Simulation summary

r²SCAN predicts that GeSi4U3 (space group Amm2) has a maximum local magnetic moment of 2.28 μB, a volume magnetization μ0M of 0.00 T, a magnitude of the spin polarisation P at the Fermi energy of 0.00 % and a magnetic energy difference ΔE = E_other − EFM (lowest-energy other order) of -47 meV per magnetic atom.
r²SCAN predicts that Ca8Gd15MnO32 (space group C2/m) (remark: the magnetic order is undecided) has a maximum local magnetic moment of 6.85 μB, a volume magnetization μ0M of 0.22 T and a magnetic energy difference ΔE = E_other − EFM (lowest-energy other order) of -6 meV per magnetic atom.